DFT results

Te4O4Se3S (space group Cm) by HSE06+D3(BJ) → atomic volume 18.7 Å3/atom
MoNbW<sub>8</sub> (space group No. 2), (001) biaxial strain, ε<sub>∥</sub> = -4.5%, ε<sub>⊥</sub> = 0 by PET-OMAD-S (machine-learned potential) → lowest zone-center optical phonon frequency (negative if imaginary) 148.4 cm⁻¹
ordered Si<sub>0.125</sub>Ge<sub>0.875</sub> (space group No. 121) by DFT (r2SCAN) → calculated minimum direct band gap 0.783 eV
wurtzite zinc(II) sulfide, uniaxially strained by +0.75% along [1-100] by DFT (r2SCAN) → energy relative to the unstrained structure 0.273 meV/atom, applied uniaxial stress (σ > 0 for tension) 0.715 GPa